First-principles data

Q: What does DFT-LDA give for B20 CoGe (space group P213) (remark: without LO-TO splitting)?
A: The highest phonon wavenumber at q = 0 (without LO–TO splitting) is 304 cm-1.